barium aluminum gallium selenide Ba2AlGa3Se8 (space group Pm) by hybrid DFT (HSE06) (remark: doubtful: it includes the strain energy of another functional's geometry) → energy of mixing from BaGa2Se4 and BaAl2Se4 in the Cccm structure 0.639 meV/atom